| compound | space group | case | method | 365 nm extinction ratio as a wire-grid polarizer [dB] | wire-grid polarizer transmittance at 365 nm [%] |
|---|---|---|---|---|---|
| VP6O12 | R-3 | - | Meep, on r2SCAN | 8.6 | 77 |
| Ca11Au4In9 | Cmmm | - | Meep, on r2SCAN | 21.2 | 64 |
| SrV2O5 | Pmmn | - | Meep, on r2SCAN+U with the gap of HSE06 | 0.6 | 95 |
| Sc4SiTe3 | Pm-3m | - | Meep, on r2SCAN+rVV10 | 20.5 | 67 |
| MgCd3 | P63/mmc | gap: HSE06, wavelength: 365, period: 100, width: 30, height: 150 | Meep, on r2SCAN | 25.9 | 84 |
| PrBi | Fm-3m | - | Meep, on r2SCAN+rVV10 | 30.6 | 65 |
| Sc3Ru2Au | P-3m1 | - | Meep, on r2SCAN | 39.0 | 63 |
| rutile-type RhO2 | - | - | Meep, on r2SCAN | 16.6 | 68 |
| Er3TlS | Pnma | - | Meep, on r2SCAN | 17.2 | 65 |
| Rh | - | - | Meep, on r2SCAN+rVV10 | 34.2 | 80 |
| SrPd2Sn4 | Cmcm | - | Meep, on r2SCAN+rVV10 | 26.4 | 67 |
| Fe13Zn3 | Amm2 | - | Meep, on r2SCAN | 29.0 | 66 |
| Ho6ZnS4 | Cmcm | - | Meep, on r2SCAN | 12.9 | 61 |
| Pr2CuFeO6 | P21/c | - | Meep, on r2SCAN+U with the gap of HSE06 | 5.8 | 73 |
| Ta3Ge | I-4 | - | Meep, on r2SCAN | 33.4 | 65 |
| RbTbSe2 | R-3m | - | Meep, on r2SCAN with the gap of HSE06 | 2.1 | 94 |
| rhodochrosite (MnCO3) | R-3c | - | Meep, on r2SCAN+U with the gap of HSE06 | 0.0 | 96 |
| V2F7 | Imma | - | Meep, on r2SCAN with the gap of HSE06 | 1.3 | 83 |
| RbGdSe2 | R-3m | - | Meep, on r2SCAN with the gap of HSE06 | 6.0 | 87 |
| SrZnSi | P63/mmc | - | Meep, on r2SCAN | 29.2 | 65 |
| Zr3ZnN | Cmcm | - | Meep, on r2SCAN | 25.6 | 65 |
| Ti6InBi | Pm-3 | - | Meep, on r2SCAN | 27.3 | 66 |
| Mn2Ir | Cmmm | - | Meep, on r2SCAN | 35.0 | 68 |
| Pr4AsS3 | Pm-3m | - | Meep, on r2SCAN | 9.9 | 74 |
| Zr2CS MAX phase | P63/mmc | - | Meep, on r2SCAN | 19.9 | 66 |
| Y3Ni2Zn9 | Immm | - | Meep, on r2SCAN+rVV10 | 20.2 | 64 |
| Ca3Bi2V3O14 | P-1 | - | Meep, on r2SCAN | 1.9 | 92 |
| LaCdGa | P63/mmc | - | Meep, on r2SCAN | 25.0 | 65 |
| cubic Ti2C | - | - | Meep, on r2SCAN+rVV10 | 26.7 | 66 |
| BaPdBi | P-6m2 | - | Meep, on r2SCAN | 20.4 | 68 |
| ScPdZn | Cmcm | - | Meep, on r2SCAN | 22.1 | 65 |
| ThPt2 | I4/mmm | - | Meep, on r2SCAN | 37.7 | 66 |